Computed values

intermediate of the gas-phase ligand exchange Zr(N(CH3)2)4 + BH3 → ZrH(N(CH3)2)3 + BH2N(CH3)2, singlet, with both the old and the new bonds
functional: ωB97X-D3(BJ)
Zr-N internuclear distance for the bond broken in going from reactants to products: 2.27 Å
zirconium-nitrogen bond order from Mayer analysis for the bond that the reaction breaks: 0.40
B-H internuclear distance for the bond broken in going from reactants to products: 1.25 Å
boron-hydrogen bond order from Mayer analysis for the bond that the reaction breaks: 0.80
Zr–H distance (bond formed in the reaction): 2.27 Å
Mayer bond order for the zirconium–hydrogen bond established in the course of the reaction: 0.14

reactant complex of the gas-phase ligand exchange Zr(N(CH3)2)4 + Zn(C2H5)2 → Zr(N(CH3)2)3(C2H5) + Zn(N(CH3)2)(C2H5), singlet
functional: ωB97X-D3(BJ)
Zr-N internuclear distance for the bond broken in going from reactants to products: 2.10 Å
zirconium-nitrogen bond order from Mayer analysis for the bond that the reaction breaks: 0.69
Zn-C internuclear distance for the bond broken in going from reactants to products: 2.02 Å
zinc-carbon bond order from Mayer analysis for the bond that the reaction breaks: 0.92
Zr–C distance (bond formed in the reaction): 3.12 Å
Mayer bond order for the zirconium–carbon bond established in the course of the reaction: 0.17

the gas-phase protolysis Zr(N(CH3)2)4 + N2H4 → Zr(N(CH3)2)3(NH2NH) + HN(CH3)2
functional: ωB97X-D3(BJ)
distance between the Zr and N atoms of the reacting bond in the first reactant: 2.05 Å
Mayer bond order of the reacting Zr-N bond in the first reactant: 0.90
Zr partial charge in the first reactant (Hirshfeld scheme): 0.67 e
length of the reacting H–N bond in the second reactant: 1.02 Å
Mayer bond order of the reacting H-N bond in the second reactant: 0.99